Computed values

compound, case, theory, remark, estimated final outward KE of ejected Br following a recoil of 5.062 eV [eV], estimated final outward KE of ejected Br following a recoil of 5.46 eV [eV]
clean Si(100)-p(2×2) (buckled dimers) + 5.1 HBr/nm², "recoil ejection of Br from the surface, 1.18 nm² slab at 0 K, outermost Br launched along the outward normal, 1 bond to substrate Si", r2SCAN molecular dynamics, not checked against measurements, 0.19, 0.71